r2SCAN ΔSCF on HSE06 geometries run on amorphous ZrO2 film on amorphous SiO2, O atom (bonded to 1 Si at 1.59 Å and 1 Zr at 2.07 Å with an angle of 127°; 0.5 Å into the amorphous ZrO2 from the interface) in a stack (remark: atoms' shifts narrowly missed their lab check; one small model of the interface) finished: O 1s CLS vs. mean BE inside a-ZrO2 = 0.31 eV
r2SCAN on r2SCAN+rVV10 geometries run on hydroxylated monoclinic HfO2(-111) surface (2.3 terminal OH/nm², 2.3 bridging OH/nm²), N atom (bonded to 3 C, and to Hf of the surface) of intact adsorbed NMe3, surface concentration Γ = 0.76 nm⁻² finished: Bader atomic charge q(N) in the electronic ground state = -1.16 e, final-state Bader charge of N, including the core-hole charge = -1.15 e, screening electrons gained by the adsorbate with the core hole (Bader count, which overstates charge transfer) = 0.15
HSE06 hybrid DFT run on alpha-silicon nitride, lanthanum replacing silicon, Wyckoff position 6c, coordinated by 4 N at an average distance of 1.74 Å (remark: this charge state isn't settled) finished: r_min(La–N), charge state q = +3 = 2.33 Å, off-centre displacement of the La atom at charge +3 = 2.28 Å, r_min(La–N), charge state q = +2 = 2.33 Å, off-centre displacement of the La atom at charge +2 = 2.24 Å, r_min(La–N), charge state q = 0 = 2.34 Å, off-centre displacement of the La atom at charge 0 = 2.20 Å
r2SCAN+rVV10 run on α-cristobalite SiO2(101) with 4.9 single silanols per nm², etch step (*CH2)2(*O)SiF + H(g) → (*CH2)(*O)SiF• + *CH3 (H• breaking the Si-C back bond, from the C side; CH2 in place of two of the site's O neighbours), 1.63 nm² cell (remark: this method missed its lab check on barriers; semilocal DFT tends to lower or remove radicals' barriers; the product probably lies well above its usual form) finished: Ea,rev = 1.36 eV
HSE06 + Boltzmann transport with a constant mean free path run on AsCV3 [Cmcm], at the r2SCAN equilibrium geometry, lattice constants ordered a < c < b (remark: the same calculation in r2SCAN missed its lab check) finished: apparent carrier conc. n_Hall at 295 K (from magnitude of avg. RH) = 3.54 ×10²² cm⁻³, 295 K Hall mobility per nm of MFP = 1.35 cm2/V·s
r2SCAN+rVV10 run on MoCl5 adsorbed on a bare RuAl(110) slab, intact molecule, surface coverage 1.00 nm^-2 (remark: this method missed its lab check; at best metastable, as a reacted form is lower in r2SCAN+rVV10) finished: adsorption energy (negative if bound) = -5.12 eV
HSE06 hybrid DFT run on gallium nitride, gallium vacancy next to boron replacing gallium, spin-1 center in the -1 charge state, symmetry close to C1 finished: total spin-up minus spin-down population of the B atoms = -0.01 electrons, total spin-up minus spin-down population of the Ga atoms = -0.02 electrons, total spin-up minus spin-down population of the N atoms = 2.03 electrons
optB88-vdW//rev-vdW-DF2 run on reaction Sc(CH3CH(CH2)CH3)Cp2* + H* → ScCp2* + CH3CH(CH3)CH3* on Al/Sc-terminated Al3Sc(111) (remark: this method puts whole depositions too far uphill; a pose with a barely broken bond is lower) finished: ΔEr (each adsorbed species calculated separately) = -0.74 eV
transition-state theory on optB88-vdW//r2SCAN+rVV10 (no better than guessing on published processes) run on pair of bare W(110) and, as its reference, amorphous SiO2 with 4.1 OH/nm², initial uptake of HfCl4 with no inhibitor, p_precursor = 10 Pa (remark: r2SCAN+rVV10 missed its lab check on sticking probabilities; first steps on ideal surfaces, not a film's selectivity; one patch of a glass that a learned potential made; the slab has a lower form; this approach missed its lab check on selectivity; uptake on W(110) may be too high) finished: log10 of the uptake selectivity for W(110) over SiO2 (ratio of rates) at 150 °C = 0.0, log10 of the uptake selectivity for W(110) over SiO2 (ratio of rates) at 250 °C = 0.0, log10 of the uptake selectivity for W(110) over SiO2 (ratio of rates) at 350 °C = 0.1
r2SCAN+rVV10 run on OH-terminated α-Al2O3(0001) with 15.3 bridging OH nm⁻², gain peak (mostly the O-H stretch of weakly hydrogen-bonded OH bonded to two Al) in the infrared difference spectrum (after less before, reacting groups only, field normal to the surface, 20 cm-1 line width) of the step O-H* + O-HfCl3* → (O)2HfCl2* + HCl (earlier: HfCl4 binds at O-H and loses Cl as HCl), cell area 1.4 nm² (remark: not checked against measurements; the product may have lower forms) finished: per-cell gain in infrared absorption intensity, given as that of one equally tall line = 88 km/mol
a collision-limit estimate on CCSD(T)//PBE0-D3(BJ) run on gas-phase reaction LuCl3 → LuCl2 + Cl (remark: not checked against measurements) finished: upper-limit estimate of log10(k∞ / s⁻¹) at T = 200 °C = -37.8, upper-limit estimate of log10(k∞ / s⁻¹) at T = 300 °C = -28.2, upper-limit estimate of log10(k∞ / s⁻¹) at T = 400 °C = -21.5
r2SCAN+rVV10 run on bare amorphous InGaZnO4, etch step CH3F(g) → CH3 (on 1 O) + F (on 1 In and 1 Zn) (CH3F breaking its C-F bond), 1.16 nm² cell (remark: not checked against measurements; one patch of a glass that a learned potential made) finished: binding energy of the reactant on the surface before reaction (negative if bound) = -0.83 eV, reaction energy ΔEr from the isolated reactants to the product = -0.55 eV
RPBE//rev-vdW-DF2 run on O2(ads) on HfSi(210) (Si-term., b < c < a) (remark: the same calculation in rev-vdW-DF2 missed its lab check; some starts fell apart, so it may be short-lived) finished: adsorption energy E_ads (negative = bound) = -2.06 eV, formation energy relative to H2O(g) and H2(g) = 2.66 eV
r2SCAN+rVV10//rev-vdW-DF2 run on decomposition of surface-bound SiH2OH to surface-bound SiHOH and hydrogen adatom on W(110) (remark: the same calculation in rev-vdW-DF2 missed its lab check) finished: activation barrier relative to the adsorbed reactant = 0.03 eV
harmonic transition-state theory on rev-vdW-DF2 run on decomposition of chemisorbed or physisorbed CH3O to surface-bound HCHO and H on Co/Si-terminated CoSi2(110) (remark: this method missed its lab check on barriers; the barrier may be too low, as DFT didn't follow the whole path) finished: log10 of the rate constant of the forward reaction in s⁻¹ at 200 °C = -0.7, log10 of the rate constant of the forward reaction in s⁻¹ at 300 °C = 1.5, log10 of the rate constant of the forward reaction in s⁻¹ at 400 °C = 3.0, log10 kb (s⁻¹ per site, unit coverages) at 300 °C = 4.2
PBE0-D3(BJ)//ωB97X-D3(BJ) run on gas-phase dissociative electron attachment e⁻ + PCl2(NEt2) → PCl(NEt2)⁻ + Cl (remark: not checked against measurements) finished: 0 K thermochemical threshold energy = 2.35 eV